formula & space group & system & theory & remark & result \\
\hline
orthorhombic HfZr$_{3}$Bi$_{4}$ & Pmmn & substitutional Sn on the Bi site (site 1 of 3), 1 out of 16 & PBEsol & - & substitutional energy 0.00 eV \\
tetragonal BaAg$_{4}$As$_{2}$ & P4$_{2}$/mnm & substitutional S on the As site, 1 out of 8 & PBEsol & - & density of electronic states g(E) within roughly 0.4 eV on either side of the Fermi level 0.248 states/eV per atom \\
tetragonal Sc$_{3}$NiZn$_{2}$(110) & P4/mmm & 6.8 Å thick layer & r2SCAN & - & density of electronic states g(E) within roughly 0.2 eV on either side of the Fermi level 0.940 states/eV per atom \\
orthorhombic Ag$_{2}$BiInS$_{4}$ & Pmn2$_{1}$ & substitutional Si on the In site, 1 out of 4 & r2SCAN & - & calculated largest E$_{g}$ near the Fermi energy 1.089 eV; calculated electronic gap between occupied and empty levels 0.000 eV \\
monoclinic MgZn$_{3}$O$_{4}$ & Cc & substitutional Cu on the Zn site (site 3 of 3), 1 out of 12 & LC-ωPBE & - & calculated electronic gap between occupied and empty levels 8.045 eV; total magnetic moment per cell 1 μ_B; largest single-site spin moment (m$_{max}$) 0.778 μ_B \\
monoclinic Ca$_{2}$ZnGa$_{6}$(110) & C2/m & 20.1 Å thick layer & WC & - & density of electronic states g(E) within roughly 0.2 eV on either side of the Fermi level 0.349 states/eV per atom \\
tetragonal Rh$_{3}$Zn & I4/mmm & - & r2SCAN & - & length of lattice vector a 3.790 angstrom; c-axis length 7.566 angstrom \\
orthorhombic V$_{12}$NiSi$_{3}$ & Pmmm & neutral missing Si atom (site 2 of 2), 32-atom supercell, referenced to the pure elements & HSE06 & doubtful: it includes the strain energy of another functional's geometry & defect formation enthalpy ΔH$_{f}$ 5.00 eV \\
monoclinic HfLi$_{4}$Hg & C2/m & - & HISS & - & density of electronic states g(E) within roughly 0.4 eV on either side of the Fermi level 0.473 states/eV per atom \\
orthorhombic Ba$_{2}$CdBi$_{2}$(100) & Cmc2$_{1}$ & 5.0 Å thick layer & PBEsol & - & electron affinity 1.85 eV \\
orthorhombic FeNiGa$_{6}$ & Pmn2$_{1}$ & - & MACE-MPA-0 (machine-learned potential) & - & transverse acoustic velocity v$_{T}$ in polycrystalline form 2.577 km s⁻¹; elastic Debye temperature θ$_{D}$ 338.6 K \\
Mg2Hg3S4Se & I-4m2 & - & HSE06 & - & calculated bandgap 1.40 eV \\
tetragonal HfZrSi$_{2}$O$_{8}$ & I-4m2 & - & PBEsol & - & optical transition energy (median) 9.412 eV \\
hexagonal Hf$_{4}$AuGeN$_{2}$ & P-6m2 & - & r2SCAN+SOC & doubtful: it includes the strain energy of another functional's geometry & formation energy -1.20 eV atom⁻¹ \\
MnFe4Ni & Amm2 & - & PET-OMat-S (machine-learned potential) & without LO-TO splitting & top zone-centre optical mode 297 1/cm \\
Y2Pt4NiGa3 & C222 & Au substituting for Pt (site 2 of 3), 1 in 12 & PET-OMat-S (machine-learned potential) & - & substitutional energy 0.97 eV \\
Ti8AlC4 & I4/m & neutral C vacancy, 26-atom cell, from the pure elements & PBEsol & - & defect formation enthalpy ΔH$_{f}$ 2.76 eV \\
monoclinic Ag$_{2}$AlTe$_{3}$(010) & Cc & 19.9 Å thick layer & r2SCAN & - & ⟨d$_{NN}$⟩ 2.645 angstrom; height difference between the highest and lowest nuclei in the film 18.84 angstrom; minimum interatomic distance 2.549 angstrom \\
AlGa3Se3S2 & Cm & - & PBEsol & - & formation energy -0.60 eV atom⁻¹ \\
monoclinic Cu$_{2}$HgSnSe$_{2}$Te$_{2}$ & C2 & substitutional Bi on the Se site, 1 out of 8 & r2SCAN & - & density of electronic states g(E) within roughly 0.4 eV on either side of the Fermi level 0.193 states/eV per atom \\
thortveitite-type Sc$_{2}$Si$_{2}$O$_{7}$ & - & - & HSE06 & - & calculated largest E$_{g}$ near the Fermi energy 6.368 eV; calculated electronic gap between occupied and empty levels 6.368 eV \\
tetragonal Mg$_{5}$Ga$_{4}$Al$_{4}$(100) & I4/m & 7.7 Å thick layer & SevenNet-l3i5 (machine-learned potential) & - & surface energy γ 0.64 J/m^2 \\
orthorhombic CsRbTe$_{3}$ & Cmc2$_{1}$ & - & PET-OMAD-S (machine-learned potential) & - & formation energy -0.73 eV atom⁻¹ \\
monoclinic Si$_{2}$CGe & C2 & - & PBEsol & - & density of electronic states g(E) within roughly 0.4 eV on either side of the Fermi level 0.098 states/eV per atom \\